Calculated properties

Q: What does r2SCAN+rVV10 give for La2CuAuSe4 (No. 18)?
A: The volume is 24.2 Å³/atom.

Q: What does r2SCAN+rVV10 give for LiBiTe2 (No. 166)?
A: The density is 6.66 g/cm³, the energy above competing phases is 4 meV/atom and the cohesive energy is 2.88 eV/atom.

Q: What does r2SCAN+U give for Cs2MoF4 (No. 123)?
A: The density is 4.05 g/cm³ and the energy above competing phases is 137 meV/atom.

Q: What does PBE give for Ruddlesden–Popper Cs2CdCl4 (I4/mmm)?
A: The density is 3.49 g/cm³, the energy above competing phases is -8 meV/atom and the cohesive energy is 2.81 eV/atom.